Simulation summary

Compound; System; Method; Remark; ¹⁷O quadrupolar coupling constant C_Q [MHz]
amorphous InGaZnO4 (cooled at 270 K/ps); "O atom (bonded to 2 In and 1 Ga; 3.28 Å from the defect) at an O vacancy holding one H (charge -1; as H on metal; the missing O was bonded to 1 In, 1 Ga and 1 Zn; nearest metals Zn at 1.6 Å, In at 2.0 Å, Ga at 2.5 Å, Zn at 3.1 Å and Zn at 3.5 Å)"; LAK on r²SCAN geometries; "such values missed their lab check; a learned potential made the glass; it may ionize in a larger cell; metals trap two of the electrons, and in HSE06 such forms are almost never as stable as charge +1; includes a lasting rearrangement of the glass"; 3.88